monoclinic Hg4TiGeSe8 in C2 / DFT-LDA / theoretical E_gap: 0.57 eV
rhombohedral PbSiGe3C5 in R3m / GFN1-xTB (tight binding) / formation energy referenced to the R3m phases of PbSi4C5 and PbGe4C5: -31.37 meV per atom